Calculated properties

| compound | symmetry | theory | ρ(300 K) [uOhm cm] |
|---|---|---|---|
| full-Heusler MgPd2Sb | - | r²SCAN | 30.0 |
| Ta3B2 | P4/mbm | r²SCAN | 9.2 |